MgSe4Zn3 [P-43m], Ag_Mg, atomically ordered alloy / DFT-r2SCAN / nearest-neighbour distance dNN of Ag (neighbour: Se), charge 0 2.57 Å / silver displacement from the lattice site in the 0 charge state 0.01 Å / nearest-neighbour distance dNN of Ag (neighbour: Se), charge -1 2.61 Å / silver displacement from the lattice site in the -1 charge state 0.01 Å